DFT results

- PtK$_4$O$_2$ [R$\bar{3}$m]: HSE06 formation energy -0.82 eV/atom
- CaFe2O4-type Dy$_2$BaO$_4$: r2SCAN formation energy -3.61 eV/atom
- barium hydroxybromide [Pnma]: r2SCAN formation energy -2.21 eV/atom
- ZnIn2Te4 [I-4]: r2SCAN+rVV10 formation energy -0.47 eV/atom
- SrCd2I6 [P-31m]: r2SCAN+rVV10 formation energy -1.10 eV/atom
- Be$_2$Th$_3$Ge$_2$C [R$\bar{3}$m]: r2SCAN formation energy -0.64 eV/atom
- Na$_3$B$_2$Cl$_9$ [P$\bar{1}$]: r2SCAN+rVV10 formation energy -1.56 eV/atom
- BePr$_2$SiB$_6$ [Amm2]: PBE formation energy -0.51 eV/atom
- Ni$_2$Lu$_7$ [C2/c]: PBE formation energy -0.22 eV/atom
- OsGdC$_2$ [Amm2]: r2SCAN+rVV10 formation energy -0.12 eV/atom
- Au$_3$KCsAs$_2$ [P$\bar{3}$m1]: r2SCAN+rVV10 formation energy -0.41 eV/atom
- V$_2$Cr$_3$NaS$_8$ [Cm]: r2SCAN formation energy -1.15 eV/atom
- Al$_2$NiTh [Cmcm]: r2SCAN formation energy -0.57 eV/atom
- CaPtIn [Pnma]: r2SCAN formation energy -0.94 eV/atom
- BiCa$_3$O$_3$Br$_3$ [R3m]: HSEsol formation energy -2.33 eV/atom
- GaY$_3$Si [Pmc2$_1$]: r2SCAN formation energy -0.72 eV/atom